According to r2SCAN, the (100) surface of Ta3Ge2 (P4/mbm) (10.2 Å film) has an average DOS within approximately ±0.2 eV of the Fermi level of 0.467 states/eV per atom.

According to HSE12, Mg3Zn8Ga (Cm) has an average DOS within approximately ±0.4 eV of the Fermi level of 0.231 states/eV per atom.

At the r²SCAN+D3(BJ) level, a (110)-oriented surface of orthorhombic TaYN2O (Pmc2_1) (slab thickness = 9.4 Å) shows an electron affinity χ of 3.23 eV.

According to r2SCAN, Si substituting for N (site 1 of 3) in Mg3CrN4 (Pmn21) (6.25% Si) has an average distance from the dopant site to its nearest neighbor of 1.884 angstrom and a volume change per atom of 2.823 %.